We ran MS2 on monoclinic TiSi₂O₆ (#5) (remark: doubtful: it includes the strain energy of another functional's geometry) and found that its mixing energy relative to SiO₂ and TiO₂ in the P3221 structure is 1.856 meV/atom.